First-principles data

According to r2SCAN+D3(BJ)-ATM, the (001) surface plane of cubic iridium bismuth selenide IrBiSe (P2<sub>1</sub>3, no. 198) (6.3 Å slab) has a γ<sub>surf</sub> of 1.08 J/m2.
According to DFT-r2SCAN, the (010) surface plane of monoclinic ordered Ga<sub>1.5</sub>Al<sub>0.5</sub>NAs (Cm, no. 8) (7.1 Å slab) has an electron affinity (EA) of 4.08 eV.
According to DFT-PBEsol, the (110) surface plane of orthorhombic lanthanum tantalum oxide LaTaO<sub>4</sub> (Cmc2<sub>1</sub>, no. 36) (3.8 Å slab) has an electron affinity (EA) of 1.72 eV.
According to DFT-r2SCAN, P substituting for Sb in RbKNaSb (F-43m) (1 in 8) has a substitution energy of 1.00 eV.